DFT results

Compound & Theory & Remark & Result \\
\hline
film of orthorhombic CaMnO$_{3}$(100) on cubic HfO$_{2}$(110) & r2SCAN+rVV10 & - & W$_{sep}$ 1.79 J/m²; minimum interfacial distance 2.10 Å; dipole-induced potential shift at the interface 0.656 eV \\
film of orthorhombic Ni$_{3}$B(010) on hexagonal V$_{2}$AlC(0001) & r2SCAN+rVV10 & - & W$_{sep}$ 5.80 J/m²; minimum interfacial distance 2.30 Å; ΔΦ (Ni$_{3}$B relative to V$_{2}$AlC) 0.0497 eV \\
film of fcc Pt(100) on cubic Fe$_{3}$O$_{4}$(100) & r2SCAN+rVV10 & - & W$_{sep}$ 2.58 J/m²; minimum interfacial distance 2.41 Å; ΔΦ (Pt relative to Fe$_{3}$O$_{4}$) 1.90 eV \\
film of cubic HfC(100) on cubic RbF(100) & r2SCAN+rVV10 & this method failed a lab check: work of separation & W$_{sep}$ 0.421 J/m² \\
Li(110)–matlockite-structured LaOCl(001) interface & r2SCAN+rVV10 & this method failed a lab check: a work of adhesion's change between two substrates & W$_{sep}$ 0.320 J/m²; work of adhesion W$_{ad}$ (at most 2γ_metal) 0.322 J/m²; equilibrium contact angle 114 deg \\
F-43m AlAs(110) on Fd-3m Si(100), fit 2 & r2SCAN+rVV10 & - & W$_{sep}$ 1.37 J/m²; minimum interfacial distance 2.36 Å; dipole-induced potential shift at the interface -0.297 eV \\
film of cubic BN(100) on orthorhombic MgTi$_{2}$O$_{5}$(110), fit 2 & r2SCAN+rVV10 & - & W$_{sep}$ 1.50 J/m²; minimum interfacial distance 1.41 Å; dipole-induced potential shift at the interface 1.48 eV \\
film of tetragonal Si$_{3}$Ge(112) [diamond structure (110)] on cubic InSb(110) & r2SCAN+rVV10 & - & W$_{sep}$ 1.33 J/m²; minimum interfacial distance 2.56 Å; dipole-induced potential shift at the interface 0.637 eV \\
F-43m InAs(110) on P3121 Te(10-10) & r2SCAN+rVV10 & - & W$_{sep}$ 0.538 J/m²; minimum interfacial distance 2.67 Å; dipole-induced potential shift at the interface -0.0712 eV \\
film of hexagonal NbN(10$\bar{1}$0) on orthorhombic KNbO$_{3}$(100) & r2SCAN+rVV10 & this method failed a lab check: work of separation & W$_{sep}$ 0.761 J/m² \\
film of trigonal SnS$_{2}$(0001) on rhombohedral AlF$_{3}$(0001) & r2SCAN+rVV10 & - & W$_{sep}$ 0.146 J/m²; minimum interfacial distance 2.97 Å; dipole-induced potential shift at the interface -0.0726 eV \\
film of α-Al(100) on trigonal SrZn$_{2}$P$_{2}$(10$\bar{1}$1) & r2SCAN+rVV10 & this method failed a lab check: work of separation & W$_{sep}$ 0.744 J/m² \\
film of cubic InAs(110) on hexagonal Sc$_{2}$O$_{2}$S(0001) & r2SCAN+rVV10 & - & W$_{sep}$ 0.318 J/m²; minimum interfacial distance 2.39 Å; dipole-induced potential shift at the interface 0.443 eV \\
film of rhombohedral InSe(0001) on tetragonal Bi$_{2}$O$_{2}$Te(101) & r2SCAN+rVV10 & - & W$_{sep}$ 0.297 J/m²; minimum interfacial distance 3.42 Å; dipole-induced potential shift at the interface 0.156 eV \\
film of orthorhombic MoP$_{2}$(010) on tetragonal NiF$_{2}$(110) & r2SCAN+rVV10 & this method failed a lab check: work of separation & W$_{sep}$ 0.365 J/m² \\
film of cubic Ar(111) on tetragonal SnO$_{2}$(100) & r2SCAN+rVV10 & - & W$_{sep}$ 0.145 J/m²; minimum interfacial distance 3.39 Å; dipole-induced potential shift at the interface -0.215 eV \\
film of cubic ScAl$_{3}$(100) on monoclinic ZrO$_{2}$(111) & r2SCAN+rVV10 & this method failed a lab check: work of separation & W$_{sep}$ 1.42 J/m² \\
film of fcc Cu(111) on tetragonal Mo$_{2}$B(101), fit 2 & r2SCAN+rVV10 & - & W$_{sep}$ 3.84 J/m²; minimum interfacial distance 2.11 Å; ΔΦ (Cu relative to Mo$_{2}$B) 0.738 eV \\
Pnma GdAlO3(100) on Immm CsS(101) & r2SCAN+rVV10 & - & W$_{sep}$ 0.757 J/m²; minimum interfacial distance 2.80 Å; dipole-induced potential shift at the interface 3.20 eV \\
film of α-SrTa$_{2}$O$_{6}$(100) on tetragonal ZnGeAs$_{2}$(110), fit 2 & r2SCAN+rVV10 & - & W$_{sep}$ 0.840 J/m²; minimum interfacial distance 1.95 Å; dipole-induced potential shift at the interface -1.70 eV \\
film of hexagonal Mg(0001) on cubic ZnSe(110) & r2SCAN+rVV10 & this method failed a lab check: work of separation & W$_{sep}$ 0.747 J/m² \\
film of tetragonal CuAlSe$_{2}$(101) on orthorhombic Rb$_{2}$Se$_{3}$(110) & r2SCAN+rVV10 & - & W$_{sep}$ 0.431 J/m²; minimum interfacial distance 2.44 Å; dipole-induced potential shift at the interface 1.19 eV \\
I4/mcm BaTe2(112) on Fd-3m Ge(110) & r2SCAN+rVV10 & - & W$_{sep}$ 1.04 J/m²; minimum interfacial distance 2.73 Å; dipole-induced potential shift at the interface -1.32 eV \\
film of cubic ZnS(110) on tetragonal AgAlS$_{2}$(110) & r2SCAN+rVV10 & - & W$_{sep}$ 0.520 J/m²; minimum interfacial distance 2.28 Å; dipole-induced potential shift at the interface -0.640 eV \\
film of defect chalcopyrite ZnIn$_{2}$Se$_{4}$(100) on orthorhombic CaZrO$_{3}$(010) & r2SCAN+rVV10 & - & W$_{sep}$ 0.343 J/m²; minimum interfacial distance 2.75 Å; dipole-induced potential shift at the interface 0.675 eV \\
F-43m CdS(111)A on P-6m2 InSe(0001) & r2SCAN+rVV10 & - & W$_{sep}$ 0.369 J/m²; minimum interfacial distance 3.06 Å; dipole-induced potential shift at the interface 0.380 eV \\
film of tetragonal TiAl(001) on orthorhombic ThS$_{2}$(100) & r2SCAN+rVV10 & this method failed a lab check: work of separation & W$_{sep}$ 2.76 J/m² \\
film of tetragonal SrHCl(001) on cubic SrTiO$_{3}$(100), fit 4 & r2SCAN+rVV10 & - & W$_{sep}$ 0.306 J/m²; minimum interfacial distance 2.89 Å; dipole-induced potential shift at the interface -0.161 eV \\
film of antiperovskite Ti$_{3}$AlC(100) on α-W(100) & r2SCAN+rVV10 & - & W$_{sep}$ 5.02 J/m²; minimum interfacial distance 2.10 Å; ΔΦ (Ti$_{3}$AlC relative to W) -0.0203 eV \\
film of face-centered cubic Ag(111) on cementite-type Cr$_{3}$C(010) & r2SCAN+rVV10 & - & W$_{sep}$ 3.22 J/m²; minimum interfacial distance 2.56 Å; ΔΦ (Ag relative to Cr$_{3}$C) -0.229 eV \\
Fm-3m ThO2(110) on Im-3 IrP3(110) & r2SCAN+rVV10 & - & W$_{sep}$ 1.36 J/m²; minimum interfacial distance 2.07 Å; dipole-induced potential shift at the interface -2.17 eV \\
Fm-3m Pt(100) on P-6m2 TaN(10-11), fit 4 & r2SCAN+rVV10 & - & W$_{sep}$ 5.90 J/m²; minimum interfacial distance 2.60 Å; ΔΦ (Pt relative to TaN) 1.57 eV \\